Computed values

monoclinic HfO2 [P21/c], Ca on Hf's site next to W on Hf's site, charge +1, spin 1/2, about C1 symmetry, nucleus: Ca with 7 O at 2.22 to 2.43 Å, part of the defect, 2.27 Å from the atom with the most spin; DFT-HSE06 (remark: this charge is never the stable one; the isotropic part lacks core polarization); ⁴³Ca hyperfine tensor eigenvalue of smallest absolute value: -0.42 MHz; middle principal ⁴³Ca hyperfine interaction constant by absolute value: 1.22 MHz; principal ⁴³Ca hyperfine coupling largest in magnitude: 1.27 MHz